Calculated properties

cubic ZnS, (110) surface, 3.9 Å film | LAK (remark: doubtful: it includes the strain energy of another functional's geometry) | surface energy γ: 0.5 J/m^2
Ni2GeSi (Pmc21), (010) surface, 5.6 Å film | r2SCAN+rVV10 (remark: doubtful: it includes the strain energy of another functional's geometry) | surface energy γ: 2.4 J/m^2
alpha-quartz SiO2, (0001) surface, 7.4 Å film | PET-OMat-S (machine-learned potential) | surface energy γ: 2.2 J/m^2; vs experimental value: SiO2 (quartz, P3121): mean surface energy = 0.78 J/m² (powder)
tetragonal ZrO2, (100) surface, 3.6 Å film | DFT-r2SCAN | surface energy γ: 1.0 J/m^2; vs experimental value: ZrO2 (tetragonal, P42/nmc): mean surface energy = 0.9 J/m² (powder, nanostructure, surface enthalpy, nanocrystalline, area from XRD crystallite size, oxide melt solution calorimetry)
YIr2Si2 (I4/mmm), (100) surface, 10.0 Å film | DFT-r2SCAN | surface energy γ: 2.2 J/m^2
pyrite-type PdSe2, (100) surface, 9.3 Å film | DFT (LDA) (remark: doubtful: it includes the strain energy of another functional's geometry) | surface energy γ: 0.5 J/m^2
orthorhombic PtSi (Pnma, #62), (100) surface, 8.4 Å film | DFT-PBE (remark: doubtful: it includes the strain energy of another functional's geometry) | surface energy γ: 1.5 J/m^2
LaSi2NbO8 (I-4m2), (100) surface, 7.0 Å film | SevenNet-l3i5 (machine-learned potential) | surface energy γ: 0.4 J/m^2
La2Pd4CdPb (P-3m1, #164), (10-10) surface, 12.1 Å film | DFT-PBE (remark: doubtful: it includes the strain energy of another functional's geometry) | surface energy γ: 1.1 J/m^2
GaNbO4 (C2/m, #12), (100) surface, 6.0 Å film | DFT-r2SCAN (remark: doubtful: it includes the strain energy of another functional's geometry) | surface energy γ: 0.6 J/m^2
TiO2-II (Pbcn, #60), (010) surface, 11.2 Å film | SCAN (remark: doubtful: it includes the strain energy of another functional's geometry) | surface energy γ: 1.2 J/m^2; vs experimental value: TiO2 (rutile, P42/mnm): mean surface energy = 2.2 J/m² (surface enthalpy)
SrCu2O3 (Pmmn, #59), (100) surface, 4.0 Å film | MACE-MPA-0 (machine-learned potential) | surface energy γ: 0.8 J/m^2